Within r2SCAN+rVV10, a P atom (bonded to 3 Cl, and to Si of the surface) of intact adsorbed PCl3 on unpassivated silicon (100) in the p(2×2) tilted-dimer structure (0.85 nm⁻² coverage) (remark: at best metastable, as a reacted form is lower) is found to have a shortest P–Cl bond of 2.01 angstrom, a max. P-Cl bond distance of 2.03 angstrom, a length of the P-Si bond to the substrate of 2.30 angstrom and a perpendicular height above the outermost heavy atom of the adsorbate-free substrate of 1.7 angstrom.